First-principles data

Calculations on a neutral Zn-on-Cd antisite (Zn_Cd) (site 2 of 2) in MgCd2Zn4S7 (Cm, no. 8) (28-atom cell, chemical potentials of the pure elements) with HSE06 (remark: doubtful: it includes the strain energy of another functional's geometry) yield a ΔEf of -0.40 eV.
With rev-vdW-DF2, we obtain for a neutral W-on-Se antisite (W_Se) (next to 2 Mo and 1 W) in ordered W0.25Mo0.75SeTe (Pmm2, no. 25) (24-atom cell, chemical potentials of the pure elements) (remark: doubtful: it includes the strain energy of another functional's geometry) a ΔEf of 5.28 eV.
With PBEsol, we obtain for a neutral I-on-Pb antisite (I_Pb) (site 2 of 2) in InPb2I5 (Fmmm, no. 69) (32-atom cell, chemical potentials of the pure elements) (remark: doubtful: the cell's symmetry or starting geometry may have kept it from a lower structure) a ΔEf of 2.80 eV.
With PBEsol, we obtain for a neutral native Ga interstitial (Ga_i) in GaB4P5 (R3m, no. 160) (40-atom cell, chemical potentials of the pure elements) a ΔEf of 3.55 eV.
Calculations on a neutral missing Ni atom (v_Ni) (next to 8 Mo and 4 W) in ordered W1.5Mo1.5Ni (P4mm, no. 99) (32-atom cell, chemical potentials of the pure elements) with PBEsol yield a ΔEf of 3.14 eV.
With r²SCAN+rVV10, we obtain for a neutral Nb vacancy (12-fold site) in Nb3VRu4 (P4/mmm) (32-atom cell, from the pure elements) a ΔEf of 2.08 eV.
Calculations on a neutral missing Al atom (v_Al) in ZrNbAl4 (F-43m, no. 216) (24-atom cell, chemical potentials of the pure elements) with optB88-vdW (remark: doubtful: it includes the strain energy of another functional's geometry) yield a ΔEf of 0.58 eV.
With PBEsol, we obtain for a neutral La-on-K antisite (La_K) in KLaTi2O6 (Imm2, no. 44) (40-atom cell, chemical potentials of the pure elements) (remark: doubtful) a ΔEf of -3.67 eV.